Task: estimate the r2SCAN+rVV10 result for CH3NH3SnI3 [Pm].
Answer: valence-band separation Ev1 − Ev2 1.79 eV

Task: estimate the DFT-r2SCAN result for Ag6 F12 P1 [R-3].
Answer: density of electronic states at εF 0.37 per eV per atom

Task: estimate the DFT-r2SCAN result for the Mössbauer signal from 155Gd nuclei in Gd1 Li1 Sn1 [P6_3mc].
Answer: mean isomer shift δ with respect to a source in SmPd3 0.47 mm/s

Task: estimate the DFT-r2SCAN result for B6 Re1 Sc2 [Pbam].
Answer: lightness (L*) 73, a* (CIELAB colour) 1, CIELAB b* (+ yellow, − blue) -1 and CIELAB chroma C* 2

Task: estimate the DFT-r2SCAN result for Ir1 La1 P1 Si1 [P4/nmm].
Answer: mean atoms-in-molecules (AIM) charge on La 1.70 e, mean atoms-in-molecules (AIM) charge on Ir -1.52 e, mean atoms-in-molecules (AIM) charge on Si 1.50 e and mean atoms-in-molecules (AIM) charge on P -1.68 e

Task: estimate the DFT-HSE06 result for Ba4VN4 [P-1].
Answer: theoretical min. direct gap 0.46 eV, theoretical E_gap with SO coupling 0.36 eV and theoretical lowest direct bandgap including spin-orbit interaction 0.47 eV

Task: estimate the r2SCAN+rVV10 result for SrSnS3 [R-3].
Answer: formation energy -1.24 eV per atom

Task: estimate the DFT-r2SCAN result for Ag1 Bi3 O10 P2 [P1].
Answer: C45 8.9 GPa, C46 -0.9 GPa and C56 9.0 GPa

Q: What does DFT-r2SCAN give for Cs2PbF5 [Immm]?
A: The Fermi-level DOS including spin-orbit effects is 0.14 per eV per atom.

Q: What does DFT-HSE06 give for P4O3S6 [P21/m]?
A: The theoretical min. direct gap is 4.13 eV and the theoretical E_gap with SO coupling is 4.13 eV.

Task: estimate the r2SCAN+rVV10 result for Ni2 Sb1 Se2 [P6_3/mmc] (remark: metallic, and in good metals electrons carry most of the heat).
Answer: B/G 2.40, compressional wave velocity 3.70 km/s, sound velocity vT (shear mode) 1.91 km/s, mean sound velocity vm 2.14 km/s, Debye temperature 243 K and minimum lattice thermal conductivity 0.61 W/(m K)

Task: estimate the r2SCAN shifted to the HSE06 gap result for RbGd(NH2)4 [C2/c].
Answer: n (λ = 589 nm, E at 45° to a) 1.66, principal index of refraction at λ = 589 nm with vibration direction 18° from c 1.70 and index of refraction along b at a wavelength of 589 nm 1.70

Task: estimate the DFT-r2SCAN result for Co2 Fe5 [P-1].
Answer: Drude plasma energy ħΩ_p 6.16 eV, Fermi-surface rms average of vF 6.78 ×10⁵ m/s, ρ0λ product 10.5 ×10⁻¹⁶ Ω m², ωp,min 5.93 eV, ωp,max 6.48 eV and electrical resistivity times electron mean free path (ρ·λ) for transport along the best axis 9.27 ×10⁻¹⁶ Ω m²

Task: estimate the DFT-r2SCAN result for Mg1 O1 Y1 [Cmce].
Answer: average Bader volume of Y 16.4 Å³, average Bader volume of Mg 31.2 Å³ and average Bader volume of O 15.5 Å³

Task: estimate the DFT-HSE06 result for Er1 O2 Rb1 [R-3m] (remark: 4f levels left out).
Answer: theoretical band gap 5.13 eV

Task: estimate the DFT-r2SCAN result for Ag2 Au2 Ga1 Mg1 [Pmc2_1].
Answer: (ρλ)_max (worst transport axis) 15.8 ×10⁻¹⁶ Ω m²